Simulation summary

Calculations on a zinc–oxygen divacancy (V_Zn–V_O) in wurtzite zinc oxide (charge +1, spin 1/2, about C1 symmetry, nucleus: O with 4 Zn at 1.96 to 1.98 Å, 3.02 Å from the atom with the most spin) with PBEsol on HSE06 geometries yield an a_iso(¹⁷O) of -1.14 MHz, an A_dip(¹⁷O) (A∥ = A_iso + 2A_dip) of -6.10 MHz, a ¹⁷O quadrupolar coupling constant CQ of -0.61 MHz and a Voronoi spin population of the atom of 0.036 electrons.
Calculations on the H-Si pair (H_i–Si_Al) in sapphire (alumina) (charge +1, spin 1/2, about C1 symmetry, nucleus: O with 1 Si at 1.84 Å, 3 Al at 1.91 to 2.01 Å and 1 H at 2.06 Å, 2.06 Å from the atom with the most spin) with DD-PBE0 on HSE06 geometries (remark: this charge is never the stable one) yield an a_iso(¹⁷O) of -43.3 MHz, an A_dip(¹⁷O) (A∥ = A_iso + 2A_dip) of -7.77 MHz and a Voronoi spin population of the atom of 0.042 electrons.
With r²SCAN on HSE06 geometries, we obtain for a Na-on-Ga substitution (Na_Ga) in monoclinic gallium oxide (charge -1, spin 1/2, on the Ga site with 6 O at a mean 2.00 Å, about C1 symmetry, nucleus: O with 3 Ga at 1.84 to 1.97 Å, 2.8 Å from the atom with the most spin) (remark: in a test radical the isotropic part was over 25% off the all-electron value) an a_iso(¹⁷O) of -18.6 MHz and an A_dip(¹⁷O) (A∥ = A_iso + 2A_dip) of -14.2 MHz.
Calculations on a zirconium–oxygen divacancy (V_Zr–V_O) in monoclinic zirconia (P21/c) (charge -1, spin 1/2, on the O site with 3 Zr at a mean 2.09 Å, about C1 symmetry, nucleus: O with 4 Zr at 2.16 to 2.29 Å, 2.76 Å from the atom with the most spin) with PBEsol on HSE06 geometries (remark: this charge is never the stable one) yield an a_iso(¹⁷O) of -3.72 MHz, an A_dip(¹⁷O) (A∥ = A_iso + 2A_dip) of -4.37 MHz, a ¹⁷O quadrupolar coupling constant CQ of -0.87 MHz and a Voronoi spin population of the atom of 0.025 electrons.
With HSE06, we obtain for an Au-on-Hf substitution (Au_Hf) in monoclinic hafnium oxide (P21/c) (charge -2, spin 1/2, about C1 symmetry, nucleus: O with 2 Hf at 1.98 to 2.10 Å and 1 Au at 2.06 Å, 2.06 Å from the atom with the most spin) an a_iso(¹⁷O) of -60.5 MHz, an A_dip(¹⁷O) (A∥ = A_iso + 2A_dip) of -15.4 MHz, a ¹⁷O quadrupolar coupling constant CQ of -3.95 MHz, a η of 0.37, a Voronoi spin population of the atom of 0.093 electrons and an integrated s spin density inside the atomic PAW sphere of 0.007 electrons.
Calculations on the vacancy-Al pair (V_Zn–Al_Ga) in IGZO (P2/m) (Ga and Zn ordered in rows, charge -1, spin 1/2, about C1 symmetry, nucleus: O with 3 In at 2.09 to 2.10 Å, 3.07 Å from the atom with the most spin) with HSE06 (remark: this charge is never the stable one) yield an a_iso(¹⁷O) of -8.56 MHz, an A_dip(¹⁷O) (A∥ = A_iso + 2A_dip) of -5.90 MHz, a ¹⁷O quadrupolar coupling constant CQ of 3.49 MHz, a η of 0.17, a Voronoi spin population of the atom of 0.033 electrons and an integrated s spin density inside the atomic PAW sphere of 0.001 electrons.
Calculations on the Mg-C pair (Mg_Si–C_O) in alpha-quartz silica (charge -1, spin 1/2, about C1 symmetry, nucleus: O with 2 Si at 1.61 to 1.63 Å, 2.88 Å from the atom with the most spin) with PBEsol on HSE06 geometries yield an a_iso(¹⁷O) of -3.71 MHz, an A_dip(¹⁷O) (A∥ = A_iso + 2A_dip) of -2.17 MHz, a ¹⁷O quadrupolar coupling constant CQ of -4.05 MHz and a Voronoi spin population of the atom of 0.013 electrons.
With DD-PBE0 on HSE06 geometries, we obtain for an Y monovacancy (V_Y) in bixbyite yttrium oxide (charge +2, spin 3/2, on the Y site with 6 O at a mean 2.28 Å, about C2 symmetry, nucleus: O with 3 Y at 2.17 to 2.23 Å, 3.13 Å from the atom with the most spin, mean of 2 alike) (remark: the state is in doubt; the ground state is unsure) an a_iso(¹⁷O) of -2.50 MHz, an A_dip(¹⁷O) (A∥ = A_iso + 2A_dip) of -2.33 MHz, a ¹⁷O quadrupolar coupling constant CQ of 1.01 MHz and a Voronoi spin population of the atom of 0.047 electrons.
With HSE06, we obtain for Fe on In's site in bixbyite In2O3 (Ia-3) (charge +1, spin 2, on the In site with 6 O at a mean 2.19 Å, about C2 symmetry, nucleus: O with 1 Fe at 2.03 Å and 3 In at 2.17 to 2.24 Å, 2.03 Å from the atom with the most spin, mean of 2 alike) an a_iso(¹⁷O) of -4.48 MHz, an A_dip(¹⁷O) (A∥ = A_iso + 2A_dip) of 0.77 MHz, a ¹⁷O quadrupolar coupling constant CQ of -2.85 MHz, a η of 0.16, a Voronoi spin population of the atom of -0.015 electrons and an integrated s spin density inside the atomic PAW sphere of 0.002 electrons.
Calculations on F on O's site next to a vacancy of N in Si2N2O (Cmc21) (charge -1, spin 1/2, about C1 symmetry, nucleus: O with 2 Si at 1.63 to 1.64 Å, 4.39 Å from the atom with the most spin) with r²SCAN on HSE06 geometries (remark: in a test radical the isotropic part was over 25% off the all-electron value) yield an a_iso(¹⁷O) of -21.5 MHz and an A_dip(¹⁷O) (A∥ = A_iso + 2A_dip) of -1.19 MHz.
With r²SCAN on HSE06 geometries, we obtain for an O monovacancy (V_O) in alpha-quartz germanium dioxide (P3121) (charge +1, spin 1/2, about C1 symmetry, nucleus: O with 2 Ge at 1.74 to 1.76 Å, 1.76 Å from the atom with the most spin) (remark: this charge is never the stable one; in a test radical the isotropic part was over 25% off the all-electron value) an a_iso(¹⁷O) of -82.5 MHz and an A_dip(¹⁷O) (A∥ = A_iso + 2A_dip) of -12.6 MHz.
Calculations on a W-on-Ti substitution (W_Ti) in rutile titanium dioxide (charge +1, spin 1/2, about D2h symmetry, nucleus: O with 3 Ti at 1.94 to 1.96 Å, 5.44 Å from the atom with the most spin, mean of 4 alike) with r²SCAN on HSE06 geometries (remark: in a test radical the isotropic part was over 25% off the all-electron value) yield an a_iso(¹⁷O) of -1.95 MHz and an A_dip(¹⁷O) (A∥ = A_iso + 2A_dip) of 0.15 MHz.